DFT results

1. gaseous Ti(g) atom, energetically lowest solution found without spin restriction: scalar-relativistic CCSD(T) net number of unpaired spins 2
2. an isolated pair of neutral H and Ir atoms, lowest electronic state found, spin-unrestricted: scalar-relativistic Hartree-Fock (remark: unlike r2SCAN's) number of excess majority-spin electrons at a distance of 0.6 Å 2, number of excess majority-spin electrons at a distance of 0.7 Å 2, number of excess majority-spin electrons at a distance of 0.8 Å 2
3. pair of neutral Nb and Ba atoms in vacuum, unrestricted formalism, lowest electronic state obtained: scalar-relativistic Hartree-Fock (remark: unlike r2SCAN's) number of excess majority-spin electrons at a distance of 0.4 Å 3, number of excess majority-spin electrons at a distance of 0.6 Å 3, number of excess majority-spin electrons at a distance of 1.8 Å 5, number of excess majority-spin electrons at a distance of 2 Å 5
4. an isolated pair of neutral Cr and Ag atoms, lowest electronic state found, spin-unrestricted: scalar-relativistic r²SCAN number of excess majority-spin electrons at a distance of 0.3 Å 1, number of excess majority-spin electrons at a distance of 0.35 Å 3, number of excess majority-spin electrons at a distance of 0.4 Å 3, number of excess majority-spin electrons at a distance of 0.45 Å 3, number of excess majority-spin electrons at a distance of 0.5 Å 3, number of excess majority-spin electrons at a distance of 0.6 Å 1
5. pair of neutral F and Ru atoms in vacuum, unrestricted formalism, lowest electronic state obtained: scalar-relativistic Hartree-Fock (remark: unlike r2SCAN's) number of excess majority-spin electrons at a distance of 1.5 Å 5, number of excess majority-spin electrons at a distance of 1.6 Å 5
6. pair of neutral Ca and Sr atoms in vacuum, unrestricted formalism, lowest electronic state obtained: scalar-relativistic ωB97M-V (remark: unlike r2SCAN's) number of excess majority-spin electrons at a distance of 0.9 Å 2, number of excess majority-spin electrons at a distance of 1.2 Å 2
7. pair of neutral Ni and Os atoms in vacuum, unrestricted formalism, lowest electronic state obtained: scalar-relativistic r²SCAN number of excess majority-spin electrons at a distance of 0.35 Å 0.00, number of excess majority-spin electrons at a distance of 0.4 Å 0.00, number of excess majority-spin electrons at a distance of 0.45 Å 0.00, number of excess majority-spin electrons at a distance of 0.5 Å 2, number of excess majority-spin electrons at a distance of 0.7 Å 2, number of excess majority-spin electrons at a distance of 0.8 Å 2
8. pair of neutral B and Re atoms in vacuum, unrestricted formalism, lowest electronic state obtained: scalar-relativistic Hartree-Fock (remark: unlike r2SCAN's) number of excess majority-spin electrons at a distance of 0.7 Å 2, number of excess majority-spin electrons at a distance of 0.8 Å 2, number of excess majority-spin electrons at a distance of 1 Å 4, number of excess majority-spin electrons at a distance of 1.1 Å 4, number of excess majority-spin electrons at a distance of 1.6 Å 4
9. pair of neutral Mn and Lu atoms in vacuum, unrestricted formalism, lowest electronic state obtained: scalar-relativistic r²SCAN number of excess majority-spin electrons at a distance of 0.7 Å 0.00, number of excess majority-spin electrons at a distance of 0.8 Å 0.00, number of excess majority-spin electrons at a distance of 0.9 Å 0.00, number of excess majority-spin electrons at a distance of 1 Å 0.00, number of excess majority-spin electrons at a distance of 1.1 Å 0.00, number of excess majority-spin electrons at a distance of 1.2 Å 0.00
10. an isolated pair of neutral Ir and Au atoms, lowest electronic state found, spin-unrestricted: scalar-relativistic r²SCAN (remark: spin-contaminated, so the true ground state's may differ) number of excess majority-spin electrons at a distance of 0.6 Å 0.00, number of excess majority-spin electrons at a distance of 0.7 Å 0.00
11. pair of neutral C and Ba atoms in vacuum, unrestricted formalism, lowest electronic state obtained: scalar-relativistic r²SCAN number of excess majority-spin electrons at a distance of 1 Å 0.00, number of excess majority-spin electrons at a distance of 1.1 Å 0.00, number of excess majority-spin electrons at a distance of 1.2 Å 0.00, number of excess majority-spin electrons at a distance of 1.3 Å 0.00, number of excess majority-spin electrons at a distance of 1.4 Å 0.00, number of excess majority-spin electrons at a distance of 1.5 Å 0.00
12. pair of neutral Xe and Tl atoms in vacuum, unrestricted formalism, lowest electronic state obtained: scalar-relativistic r²SCAN number of excess majority-spin electrons at a distance of 1.5 Å 1, number of excess majority-spin electrons at a distance of 1.6 Å 1, number of excess majority-spin electrons at a distance of 1.8 Å 1, number of excess majority-spin electrons at a distance of 2 Å 1, number of excess majority-spin electrons at a distance of 2.2 Å 1, number of excess majority-spin electrons at a distance of 2.4 Å 1
13. an isolated pair of neutral Mn and Zn atoms, lowest electronic state found, spin-unrestricted: scalar-relativistic CCSD(T) (remark: unlike r2SCAN's) number of excess majority-spin electrons at a distance of 1.5 Å 5
14. pair of neutral Zr and Au atoms in vacuum, unrestricted formalism, lowest electronic state obtained: scalar-relativistic CCSD(T) (remark: unlike r2SCAN's) number of excess majority-spin electrons at a distance of 1 Å 1, number of excess majority-spin electrons at a distance of 2 Å 1
15. pair of neutral Se and Rb atoms in vacuum, unrestricted formalism, lowest electronic state obtained: scalar-relativistic CCSD(T) (remark: unlike r2SCAN's) number of excess majority-spin electrons at a distance of 0.4 Å 1
16. pair of neutral Li and Zr atoms in vacuum, unrestricted formalism, lowest electronic state obtained: scalar-relativistic r²SCAN number of excess majority-spin electrons at a distance of 2 Å 5, number of excess majority-spin electrons at a distance of 2.2 Å 3, number of excess majority-spin electrons at a distance of 2.4 Å 3